DFT results

SevenNet-l3i5 (machine-learned potential) run on orthorhombic In₅NP₃As [Imm2], -3% uniaxial strain along [100] finished: elastic strain energy = 5.690 meV/atom, applied uniaxial stress (σ > 0 for tension) = -2.435 GPa
DFT (r2SCAN) run on rhombohedral HfSi₅C₆ [R3], +3% biaxial strain in the (0001) plane, other dimensions held finished: lowest ω_opt(Γ) (< 0 if imaginary) = 122.1 cm-1, ε∞ (isotropic average) = 8.022, long-wavelength refractive index n∞ averaged over polarisation directions = 2.832, extraordinary minus ordinary refractive index = 0.061
MACE-MPA-0 (machine-learned potential) run on hexagonal HfTiOS [P6₃mc] (remark: doubtful: it relaxed to a cell whose proportions differ from the given one's by over 8%) finished: volume = 13.5 Å3/atom
hybrid DFT (HSE06) run on YZrSnC [P-6m2], on the lattice of ScZrSnC finished: theoretical E_gap = 0.00 eV
DFT (PBEsol) run on trigonal Ga₆PAs₄Sb [P3m1] (remark: without LO-TO splitting) finished: highest phonon wavenumber at q = 0 (without LO–TO splitting) = 344 cm-1
DFT (PBEsol) run on rhombohedral Lu₃Sc₃TaO₁₂ [R3] finished: volume = 11.9 Å3/atom
DFT (PBEsol) run on trigonal Pb₂CaS₃ [P3̄m1] (remark: doubtful) finished: ε∞ (isotropic average) = 9.750, directionally averaged lattice thermal conductivity κL at 300 K = 1.869 W/mK, κL (⊥ c, 300 K) = 1.915 W/mK, κL,c(300 K) = 1.776 W/mK, isotopically pure lattice thermal conductivity κ_pure at 300 K, averaged over x, y and z = 1.872 W/mK, long-wavelength refractive index n∞ averaged over polarisation directions = 3.123
rVV10 run on rhombohedral TiSHI [R3m] finished: electron band mass = 1.33 m0
DFT (PBEsol) run on ZrNb2CN2 [I4mm] finished: DOS within ~0.2 eV of EF = 0.342 states/eV per atom, Hill-averaged shear modulus GH = 162.5 GPa, aggregate Young's modulus Y (VRH) = 410.8 GPa, elastic constant C11 = 527.8 GPa, elastic constant C12 = 291.3 GPa, elastic constant C13 = 121.2 GPa
BLYP run on monoclinic Lu₂Hf₂O₇ [C2/m] finished: theoretical E_gap = 4.25 eV
DFT (r2SCAN) run on orthorhombic AgZnIn₂ [Amm2] finished: DOS within ~0.2 eV of EF = 0.302 states/eV per atom, ⟨vF⟩ = 12.26 10⁵ m/s, free-carrier plasma energy averaged over all directions = 8.264 eV, bulk resistivity × MFP, directional mean = 9.963 10⁻¹⁶ Ω m²
rMS-RPBEl run on tetragonal PbGe₇ [P4̄m2] finished: formation enthalpy = 0.10 eV per atom
rev-vdW-DF2 run on tetragonal AgHg₂InSe₄ [I4̄2m] finished: Hill-averaged shear modulus GH = 11.28 GPa, aggregate Young's modulus Y (VRH) = 31.29 GPa, elastic constant C11 = 54.51 GPa, elastic constant C12 = 42.30 GPa, elastic constant C13 = 41.77 GPa, elastic constant C33 = 53.54 GPa
DFT (r2SCAN) run on BaMgAu [P-6m2] finished: volume = 31.5 Å3/atom
DFT (r2SCAN) run on orthorhombic ordered Cd₀.₅Zn₀.₅S [Pmn2₁] finished: volume = 22.3 Å3/atom
r²SCAN-L run on hexagonal Ag₂Cu [P6₃/mmc], on the lattice of Pt2Cu finished: DOS within ~0.2 eV of EF = 0.264 states/eV per atom
DFT (r2SCAN) run on AgAlO2 [P63/mmc], +1% uniaxial strain along [0001] finished: lowest ω_opt(Γ) (< 0 if imaginary) = 52.37 cm-1, ε∞ (isotropic average) = 5.351, long-wavelength refractive index n∞ averaged over polarisation directions = 2.313, extraordinary minus ordinary refractive index = -0.066
DD-r²SCANH+SOC run on monoclinic CaSbO₂Cl [P2₁/m] finished: theoretical E_gap = 5.49 eV
SevenNet-0 (machine-learned potential) run on rhombohedral Cd₂BiSbO₆ [R3̄] finished: elastic constant C44 = 52.71 GPa, Poisson's ratio νH in the Hill approximation = 0.314, polycrystalline longitudinal sound velocity = 5.104 km/s, transverse elastic wave velocity in the polycrystal = 2.658 km/s, ΘD (elastic) = 364.9 K
SevenNet-0 (machine-learned potential) run on ScNaF4 [P4/mmm] finished: bulk modulus B = 78 GPa
hybrid DFT (HSE06) run on tetragonal HfV₃P₂ [I4mm], +1.5% biaxial strain in the (110) plane (remark: without LO-TO splitting) finished: highest phonon wavenumber at q = 0 (without LO–TO splitting) = 425 cm-1
r²SCAN+D3(BJ)-ATM run on orthorhombic VAuAl [Cmcm] finished: volume = 15.7 Å3/atom
hybrid DFT (HSE06) run on tetragonal ZnAgIn [P4/nmm] finished: theoretical E_gap = 0.00 eV
DFT (r2SCAN) run on trigonal MoZr₂C₃ [P3m1] finished: volumetric mass density = 5.763 g/cm^3, mean distance to the closest neighbouring atom = 2.071 Å, lattice parameter a = 3.489 Å, c-axis length = 8.593 Å, average Zr-site bond length (4 nearest neighbors) = 2.197 Å